{"formula": "Hf3Zr2N4", "sg": "C2/m", "case": "(101) face", "xc": "r2SCAN", "surface energy [J/m²]": 1.62}
{"formula": "MgB2N2", "sg": "R-3m", "xc": "r2SCAN", "compression modulus [GPa]": 260}
{"formula": "Ta7Pb2C6", "sg": "P-3m1", "xc": "r2SCAN", "formation energy per atom [eV atom⁻¹]": -0.54}
{"formula": "Ta2W2O11", "sg": "R-3m", "xc": "r2SCAN+rVV10", "net magnetization [μB/atom]": 0.00}
{"formula": "Zr2AsN2", "sg": "C2/c", "xc": "r2SCAN", "volume [A^3/atom]": 15.9}
{"formula": "CaCoNiSi2", "sg": "I-4m2", "xc": "r2SCAN", "remark": "the magnetic order is undecided", "maximum on-site magnetic moment [Bohr magnetons]": 1.02, "spontaneous magnetization [T]": 0.00, "absolute value of the spin polarization at E_F [%]": 0.00, "magnetic energy difference ΔE = E_other − E_FM (lowest-energy other order) [meV per magnetic atom]": -3}
{"formula": "Tl2Cd13Te16", "sg": "P-4m2", "xc": "r2SCAN+rVV10", "volume [A^3/atom]": 35.0}
{"formula": "Ni5GeBi", "sg": "I4/mmm", "xc": "LDA", "formation energy per atom [eV atom⁻¹]": -0.17}
{"formula": "Sc2AsS", "sg": "P6_3/mmc", "xc": "r2SCAN", "volume [A^3/atom]": 19.4}
{"formula": "Si4O7S2", "sg": "C2", "xc": "r2SCAN", "formation energy per atom [eV atom⁻¹]": -2.47}
{"formula": "RbYGeO4", "sg": "Pnma", "case": "(100) face", "xc": "r2SCAN+rVV10", "surface energy [J/m²]": 0.36}
{"formula": "Nb2Ag2Hg7Pb5S4", "sg": "P3m1", "xc": "r2SCAN", "formation energy per atom [eV atom⁻¹]": -0.35}